First-principles data

r2SCAN+U run on W2O5 (space group P2/m) finished: mean Bader atomic volume of tungsten = 10.2 Å^3, mean Bader atomic volume of oxygen = 14.2 Å^3
r2SCAN+U+rVV10 shifted to the HSE06 gap run on InCrBr6 (space group C2) finished: energy at which direct absorption first reaches 1 per micrometre = 3.31 eV, calculated onset energy in excess of the band gap E_g = 0.12 eV, energy at which direct absorption first reaches 10 per micrometre = 3.41 eV, direct absorption coefficient at 589 nm = 0.00 per μm, theoretical maximum power conversion efficiency of a 0.5 μm thick solar cell from direct absorption = 2.2 %